| Compound | Space group | Method | Remark | Result |
|---|---|---|---|---|
| NbK₂Si₆O₁₅ | P1̄, No. 2 | r2SCAN | - | minimum silicon–oxygen bond distance d_min 1.59 Å; minimum niobium–oxygen bond distance d_min 1.99 Å; minimum potassium–oxygen bond distance d_min 2.75 Å |
| Rh₂MgBiO₆ | R3, No. 146 | r2SCAN | - | total DOS at the Fermi energy calculated with SOC 0.43 per eV per atom |
| IrTlRb₂O₄ | I4̄m2, No. 119 | r2SCAN | - | average QTAIM atomic volume of Rb 23.9 Å3; average QTAIM atomic volume of Tl 27.3 Å3; average QTAIM atomic volume of Ir 19.0 Å3; average QTAIM atomic volume of O 15.2 Å3 |
| BiGdSrRaO₆ | C2/c, No. 15 | r2SCAN | - | ΔE_hull 27 meV per atom; cohesive energy per atom 5.24 eV per atom; ρ_calc 8.06 g cm⁻³; DFT+SOC formation energy -2.527 eV per atom |
| C₆H₇NO₂ | P1̄, No. 2 | HSE06 | - | computed band gap Eg 5.04 eV |
| VMgTl₂F₆ | Fm3̄m, No. 225 | r²SCAN+U | - | minimum magnesium–fluorine bond distance d_min 2.02 Å; minimum vanadium–fluorine bond distance d_min 2.12 Å; minimum thallium–fluorine bond distance d_min 2.92 Å |
| Au₄PtSc₅ | P4/mmm, No. 123 | r2SCAN | metallic, and in good metals electrons carry most of the heat | B/G 2.90; longitudinal sound velocity 4.12 km s⁻¹; vt 2.00 km s⁻¹; average acoustic velocity 2.25 km s⁻¹; θD 251 K; minimum phonon thermal conductivity 0.63 W m-1 K-1 |
| Al₈Ga₃ | C2/m, No. 12 | r2SCAN | - | bulk modulus B0 82 GPa |